- reaction [Pd(H2O)4]²⁺(aq) + Br⁻(aq) ⇌ [PdBr(H2O)3]⁺(aq) + H2O: ωB97M-V/SMD//B3LYP-D4 with no outer waters (remark: this method missed its lab check; the method's mean absolute error on like measurements is 9.3 log units) base-10 logarithm of the binding constant K at 25 °C 15.6, ΔrG° at 25 °C -89.0 kJ mol⁻¹
- Mo(110)/w-Al0.67Sc0.33N(0001)/Mo(110) capacitor in short circuit, 8 cation planes thick, ordered alloy with zigzag chains of the rarer cation, bcc Mo strained to fit the film, abrupt single-domain model, with Ru in place of the metal of the electrode's first plane at its top interface, polarized away from the top interface, planes counted from the interface that the polarization points away from: r²SCAN+rVV10 (remark: not checked against measurements; an electrode reconstructed) out-of-plane polar cation–anion displacement in cation layer 7 0.50 angstrom, out-of-plane polar cation–anion displacement in cation layer 8 0.53 angstrom